r2SCAN+rVV10 predicts that SnGeO3 (space group No. 148) has an electron mass (in the ab plane) of 0.69 m_e and an electron mass (along c) of 3.9 m_e.
r2SCAN+rVV10 predicts that C16H8F4I2N2O2 (space group No. 2) has an electron mass (at 20° from [110]) of 0.82 m_e and an electron mass (at 15° from [1−10]) of 2.8 m_e.
r2SCAN meta-GGA gives Rb2ThSi3O9 (space group P63/m) an electron mass (in the ab plane) of 0.50 m_e and an electron mass (along c) of 0.45 m_e.
r2SCAN+rVV10 predicts that Ba4Bi2O (space group I4mm) has an electron mass (in the ab plane) of 0.18 m_e and an electron mass (along c) of 0.89 m_e.
r2SCAN+U gives Ce2I3Cl3 (space group No. 174) an electron mass (along c) of 40 m_e.
r2SCAN+rVV10 predicts that BaSrMgSbP (space group No. 36) has an electron mass (along a) of 0.18 m_e, an electron mass (along c) of 0.82 m_e and an electron mass (along b) of 1.1 m_e.
r2SCAN meta-GGA predicts that Na4Hf2Ge3O12 (space group R-3c) has an electron mass (in the ab plane) of 0.45 m_e and an electron mass (along c) of 0.50 m_e.
r2SCAN meta-GGA gives BaIrO4 (space group P-1) an electron mass (at 36° from the normal to the ab plane) of 8.5 m_e and an electron mass (at 35° from b) of 35 m_e.
r2SCAN+rVV10 predicts that LaSiTe3 (space group No. 14) has an electron mass (at 4° from the normal to the bc plane) of 0.60 m_e, an electron mass (along b) of 1.5 m_e and an electron mass (at 4° from c) of 2.4 m_e.
r2SCAN meta-GGA predicts that K5O2Cl (space group No. 140) has an electron mass (in the ab plane) of 0.51 m_e and an electron mass (along c) of 0.50 m_e.
r2SCAN meta-GGA gives WO3 (space group Pbcn) an electron mass (along a) of 0.27 m_e, an electron mass (along c) of 0.33 m_e and an electron mass (along b) of 39 m_e. Experimentally, WO3 (P21/c) has an electron mass of 0.9 m_e (298 K, approximate value).
r2SCAN+U gives FeAl2O4 (space group No. 141) an electron mass (in the ab plane) of 1.1 m_e and an electron mass (along c) of 1.1 m_e.